DFT results

formula, symmetry, system, functional, result
MoCr₃Nb₂, "R3̄m, rhombohedral", -, HISS, electronic density of states near the Fermi level (within about 0.2 eV) 0.494 states/eV per atom
Ti5In, Cmmm, +0.75% uniaxial strain along [010], mBEEF, electronic density of states near the Fermi level (within about 0.2 eV) 1.311 states/eV per atom
AlIn₂As₃, "I4/mmm, tetragonal", -, HSE06, electronic density of states near the Fermi level (within about 0.2 eV) 0.421 states/eV per atom
C15 Co₂Nb, "Fd3̄m, cubic", -, LAK, electronic density of states near the Fermi level (within about 0.2 eV) 1.403 states/eV per atom
V₂Ti₂CN₃, "Cmmm, orthorhombic", -, BLYP, electronic density of states near the Fermi level (within about 0.2 eV) 0.544 states/eV per atom
GaSc₂Sb, "Cmcm, orthorhombic", -, SOGGA, electronic density of states near the Fermi level (within about 0.2 eV) 0.510 states/eV per atom
TmAuGe, P63mc, -, HISS, electronic density of states near the Fermi level (within about 0.2 eV) 0.104 states/eV per atom; spin polarization near EF 7.38 %; maximum spin magnetic moment on a single atom 1.996 μ_B
ZnIr₃Cr₂, "P4/mmm, tetragonal", -, WC, electronic density of states near the Fermi level (within about 0.2 eV) 0.778 states/eV per atom